Computed values

Q: What does r2SCAN+D3(BJ)-ATM give for TiNb$_{2}$Mo$_{3}$ (010) in Cmm2 (6.8 Å slab)?
A: The density of states N(E) averaged over approximately E$_{F}$ ± 0.2 eV is 1.245 states/eV per atom.

Q: What does PBEsol give for CoNi$_{3}$Si$_{4}$ (010) in Pmc2$_{1}$ (11.3 Å slab)?
A: The density of states N(E) averaged over approximately E$_{F}$ ± 0.2 eV is 0.425 states/eV per atom.

Task: estimate the r²SCAN result for the (10-10) surface of Y2PtTe in R-3m (10.6 Å film).
Answer: density of states N(E) averaged over approximately E$_{F}$ ± 0.2 eV 0.531 states/eV per atom

Q: What does BEEF-vdW give for Hf2CuGa2 in P4/mbm (remark: doubtful)?
A: The density of states N(E) averaged over approximately E$_{F}$ ± 0.2 eV is 0.412 states/eV per atom.

Task: estimate the PBEsol+SOC result for Pu$_{2}$Pt (001) in Pnma (4.6 Å slab).
Answer: density of states N(E) averaged over approximately E$_{F}$ ± 0.2 eV 4.912 states/eV per atom, maximum site-projected spin moment 4.974 μ_B and max. abs. orbital moment on a single atom 2.709 μ_B

Q: What does HSE06 give for Ta$_{5}$Sn in Cmmm?
A: The density of states N(E) averaged over approximately E$_{F}$ ± 0.2 eV is 0.445 states/eV per atom.

Task: estimate the r²SCAN result for BaMg$_{3}$ in P6$_{3}$/mmc.
Answer: density of states N(E) averaged over approximately E$_{F}$ ± 0.2 eV 0.895 states/eV per atom

Q: What does vdW-DF-cx give for CrWN$_{2}$ (11$\bar{2}$0) in R3m (4.3 Å slab) (remark: not the ground state)?
A: The density of states N(E) averaged over approximately E$_{F}$ ± 0.2 eV is 0.796 states/eV per atom, the spin polarisation near the Fermi level is -8.47 % and the maximum site-projected spin moment is 3.104 μ_B.

Task: estimate the HSE12 result for C40 NbGe$_{2}$.
Answer: density of states N(E) averaged over approximately E$_{F}$ ± 0.2 eV 0.311 states/eV per atom

Task: estimate the HISS result for the (101) surface of Mg4GaSn in P4/mmm (11.4 Å film) (remark: doubtful).
Answer: density of states N(E) averaged over approximately E$_{F}$ ± 0.2 eV 0.417 states/eV per atom

Task: estimate the r²SCAN result for Ta$_{5}$Nb$_{2}$Ni$_{6}$ (10$\bar{1}$1) in R$\bar{3}$m (4.2 Å slab).
Answer: density of states N(E) averaged over approximately E$_{F}$ ± 0.2 eV 1.016 states/eV per atom

Task: estimate the MGGAC result for In$_{2}$Sb$_{2}$S$_{3}$Te$_{3}$ in Pm.
Answer: density of states N(E) averaged over approximately E$_{F}$ ± 0.2 eV 0.191 states/eV per atom

Q: What does r²SCAN give for the (10-11) surface of Ba3Sr2In4 in P-3m1 (4.6 Å film) (remark: doubtful: the average over energy may be far from the value at the Fermi level itself, and can even change the other way)?
A: The density of states N(E) averaged over approximately E$_{F}$ ± 0.2 eV is 0.757 states/eV per atom.

Q: What does r²SCAN give for PtAgCu2 in I4/mmm?
A: The density of states N(E) averaged over approximately E$_{F}$ ± 0.2 eV is 0.255 states/eV per atom and the Fermi velocity averaged over the Fermi surface is 9.435 10⁵ m/s.

Q: What does HSE06 give for YNb$_{2}$Ru$_{3}$ (110) in P4/mmm (8.9 Å slab)?
A: The density of states N(E) averaged over approximately E$_{F}$ ± 0.2 eV is 0.537 states/eV per atom.

Task: estimate the rev-vdW-DF2 result for BaMgAuZn in R3m.
Answer: density of states N(E) averaged over approximately E$_{F}$ ± 0.2 eV 0.523 states/eV per atom and Fermi velocity averaged over the Fermi surface 6.030 10⁵ m/s

Task: estimate the PBEsol+SOC result for Fe$_{5}$Si in P$\bar{3}$m1.
Answer: density of states N(E) averaged over approximately E$_{F}$ ± 0.2 eV 0.792 states/eV per atom, maximum site-projected spin moment 2.326 μ_B and max. abs. orbital moment on a single atom 0.044 μ_B

Task: estimate the r²SCAN result for CuIn in I4/m.
Answer: density of states N(E) averaged over approximately E$_{F}$ ± 0.2 eV 0.334 states/eV per atom

Q: What does r²SCAN give for the (11-20) surface of Pt3Ni5 in R3m (4.0 Å film)?
A: The density of states N(E) averaged over approximately E$_{F}$ ± 0.2 eV is 0.984 states/eV per atom, the spin polarisation near the Fermi level is -60.90 % and the maximum site-projected spin moment is 1.175 μ_B.

Q: What does PBEsol give for Sr$_{2}$IrAuIn$_{4}$ (010) in Amm2 (4.5 Å slab) (remark: doubtful)?
A: The density of states N(E) averaged over approximately E$_{F}$ ± 0.2 eV is 0.590 states/eV per atom.

Q: What does r2SCAN+SOC give for Ca$_{3}$Au$_{9}$Sn$_{2}$ (010) in C2/m (10.4 Å slab) (remark: doubtful)?
A: The density of states N(E) averaged over approximately E$_{F}$ ± 0.2 eV is 0.368 states/eV per atom.

Q: What does HSE06 give for a (001)-cut slab of Ba$_{2}$Sr$_{2}$Zn (thickness t ≈ 13 Å (ordered-cell indices), Eu substitution at the outermost Sr sites)?
A: The density of states N(E) averaged over approximately E$_{F}$ ± 0.2 eV is 0.780 states/eV per atom, the spin polarisation near the Fermi level is 29.40 % and the maximum site-projected spin moment is 7.338 μ_B.

Task: estimate the PBEsol result for ReB2-type RuB$_{2}$ (10$\bar{1}$0) in P6$_{3}$/mmc (7.5 Å slab) (remark: doubtful).
Answer: density of states N(E) averaged over approximately E$_{F}$ ± 0.2 eV 0.304 states/eV per atom

Q: What does PBEsol give for Ni$_{2}$CuAl$_{2}$ (11$\bar{2}$0) in R3m (8.0 Å slab)?
A: The density of states N(E) averaged over approximately E$_{F}$ ± 0.2 eV is 0.576 states/eV per atom.

Task: estimate the r²SCAN result for a (001)-cut slab of Rh$_{3}$Ni$_{4}$ (~12 Å slab cut parallel to the {100} planes of the cubic parent structure).
Answer: density of states N(E) averaged over approximately E$_{F}$ ± 0.2 eV 1.042 states/eV per atom, spin polarisation near the Fermi level -60.50 % and maximum site-projected spin moment 1.062 μ_B

Task: estimate the HISS result for Mg$_{4}$Au$_{5}$Al in P4/mmm.
Answer: density of states N(E) averaged over approximately E$_{F}$ ± 0.2 eV 0.210 states/eV per atom

Q: What does r²SCAN give for a (010) film of Sc2NiAs (about 9 Å thick (on the ordered crystal's own axes), with Pd for the outermost Ni)?
A: The density of states N(E) averaged over approximately E$_{F}$ ± 0.2 eV is 0.550 states/eV per atom, the spin polarisation near the Fermi level is 2.65 % and the maximum site-projected spin moment is 0.227 μ_B.

Q: What does r²SCAN give for the (101) surface of Ba5CaMg4 in P4/mmm (4.2 Å film)?
A: The density of states N(E) averaged over approximately E$_{F}$ ± 0.2 eV is 1.875 states/eV per atom.

Q: What does PBEsol give for ScRhAu$_{2}$ (100) in I4/mmm (7.8 Å slab)?
A: The density of states N(E) averaged over approximately E$_{F}$ ± 0.2 eV is 0.562 states/eV per atom.

Task: estimate the PBEsol result for Hf$_{2}$Au$_{8}$Zn (001) in Immm (19.0 Å slab).
Answer: density of states N(E) averaged over approximately E$_{F}$ ± 0.2 eV 0.370 states/eV per atom

Task: estimate the PBEsol result for CaLa$_{2}$Ru (100) in C2/m (18.8 Å slab).
Answer: density of states N(E) averaged over approximately E$_{F}$ ± 0.2 eV 0.779 states/eV per atom

Q: What does HISS give for TaMo$_{2}$CN$_{2}$ (11$\bar{2}$0) in P$\bar{6}$m2 (5.8 Å slab)?
A: The density of states N(E) averaged over approximately E$_{F}$ ± 0.2 eV is 0.388 states/eV per atom.